Computed values

Q: What does HISS give for a silicon dangling bond bonded to three N with Sb substituted for the silicon atom, near the interface of Si₃N₄ on the polar faces of Al₀.₂₅Ga₀.₇₅N (5.1 Å into the amorphous Si3N4 from interface 2, the N face, (000-1), of Al0.25Ga0.75N against Si3N4) (remark: one site in one model; the same calculation in HSE06 missed its lab check)?
A: The thermodynamic charge transition level ε(-1/-2) referenced to the Al₀.₂₅Ga₀.₇₅N valence band maximum is 4.13 eV.

Q: What does r2SCAN give for V_N near the SiO₂/Al₀.₂₅Ga₀.₇₅N interface on the polar faces of Al₀.₂₅Ga₀.₇₅N (0.7 Å into the Al0.25Ga0.75N from interface 2, the N face, (000-1), of Al0.25Ga0.75N against SiO2, at a site bonded to 1 Al + 2 Ga + 1 Si) (remark: one site in one model; the defect moves or rebonds away from this site; includes a wider rearrangement of the stack; the same calculation in HSE06 missed its lab check)?
A: The thermodynamic charge transition level ε(+3/+1) referenced to the Al₀.₂₅Ga₀.₇₅N valence band maximum is 0.79 eV.